Calculated properties

compound  space group  system  method  remark  result
periodic (110) heterostructure of alternating B1-phase MgO and ZnO layers  -  period of 1 + 1 cation planes, relaxed to zero stress  DFT (LDA)  not checked against measurements  formation energy from 0.5 MgO (rock salt) + 0.5 ZnO (wurtzite) 91.3 meV per formula unit
GaN(0001) with three OH and one H$_2$O per four top-layer Ga atoms, one on each  -  etch step *Ga + *OH + HF(g) + HF(g) → *Ga-F + HF(g) + H2O(g) (HF turning OH into H2O, with a second HF as the proton's relay), surface area of 1.05 nm² per cell  RPBE//r2SCAN+rVV10  not checked against measurements; other bonds change too; the polar slab has an unscreened field; the surface is metastable, as it has a lower form  initial-state coadsorption energy E$_{coads}$ for both molecules (negative values indicate binding) -0.49 eV
additional nickel atom in the amorphous Ta$_2$O$_5$ matrix  -  0 charge state, average over supercells  DFT-r2SCAN  not checked against measurements; a learned potential made the glass  migration energy barrier to a distance of 10 Å, referenced to the lowest site 1.12 eV
homogeneous gas-phase protolytic reaction between RhClF₅ and HCl producing RhCl₂F₄ and HF  -  -  ωB97M-V//ωB97X-D3(BJ)  this method missed its lab check on activation energies  quartet-path enthalpy barrier at 298 K measured from the separated reactants -36.7 kJ mol⁻¹
gaseous Pt(CO)2(NH3)  -  name: amminedicarbonylplatinum  binary-encounter-Bethe (BEB) theory on G0W0 levels//ωB97X-D3(BJ)  not checked against measurements  total cross section for ionization by electron impact at 70 eV 17.4 Å²; total cross section for ionization by electron impact at 100 eV 17.2 Å²; total cross section for ionization by electron impact at 200 eV 14.1 Å²; total cross section for ionization by electron impact at 500 eV 8.53 Å²; total cross section for ionization by electron impact at 1000 eV 5.24 Å²
Si$_2$H$_6$* + Br* → SiH$_3$SiH$_2$* + HBr* on Si-terminated Mo$_3$Si(110) with a Br precoverage of 7.4 per nm²  -  in-plane cell area 1.35 nm²  RPBE//rev-vdW-DF2  the layer rearranges into a higher form than its reference, and a lower one may exist; the barrier may be too low, as DFT didn't follow the whole path  activation energy relative to the separately adsorbed reactants 2.09 eV
hexagonal AlN (aluminium nitride)  P6$_3$mc, No. 186  Al-site Ni at a c-type TSD, screw dislocation, b = [0001], line parallel to b, lowest-energy core configuration found, 1 defect per 10.0 Å of dislocation length  DFT-r2SCAN  -  nearest-neighbor distance of Ni in bulk, q = -1 2.00 angstrom; Lowdin charge of Ni, bulk defect in charge state -1 1.26 e; local magnetic moment of Ni in the bulk host, charge state -1 (Hirshfeld partitioning) 1.59 μB
diffusion of the pair of substitutional Si and a vacancy on Al sites along the coincidence interface of Al3Sc(111) with Ta-terminated WC-type TaN(0001)  -  1:4 lattice match, 0° rotation, strains of -1.6% and -1.6% in TaN  DFT-r2SCAN  this method missed its lab check; an idealized interface  E$_{segr}$ vs the same defect in bulk Al$_3$Sc (<0 = bound) -0.06 eV